First-principles data

DFT (PBEsol) gives Ti2Sb [#62] a ΔHf of -0.51 eV/atom. r2SCAN meta-GGA predicts that Ni2In-type dicobalt germanide has a ΔHf of 0.08 eV/atom. r2SCAN meta-GGA predicts that Ta4N5 [#87] has a ΔHf of -1.28 eV/atom. HSE06 hybrid DFT gives Pt5Mn3 [#10] (remark: doubtful: it includes the strain energy of another functional's geometry) a ΔHf of -0.73 eV/atom. r2SCAN meta-GGA gives K3Cs3P2 [#166] a ΔHf of -0.14 eV/atom. SCAN+rVV10 gives Sn3TiS4Se4 [#6] (remark: doubtful: it includes the strain energy of another functional's geometry) a ΔHf of -0.63 eV/atom. DFT-LDA gives Ga3Al5N8 [P1] (P1 order with 50% unlike pairs) (remark: doubtful: it includes the strain energy of another functional's geometry) a ΔHf of -1.41 eV/atom. optB88-vdW gives Mo2Sr2CP2 [#12] (remark: doubtful: it includes the strain energy of another functional's geometry) a ΔHf of -0.71 eV/atom.